Adsorbed atomic S on low-cristobalite SiO2 (101) facet terminated by single silanols at 4.9/nm² (0.61 nm⁻² coverage) was studied in r2SCAN on r2SCAN+rVV10 geometries (remark: at best metastable, as a reacted form is lower; a bond of the surface opens), where its vacuum-level shift upon adsorption (vs. the adsorbate-free surface) equals 0.01 eV. Intact adsorbed AlMe2Cl on hydroxylated α-Al2O3(0001) termination with 15.3 μ-OH/nm² (0.73 nm⁻² coverage) was studied in r2SCAN on r2SCAN+rVV10 geometries, where its vacuum-level shift upon adsorption (vs. the adsorbate-free surface) equals 1.13 eV.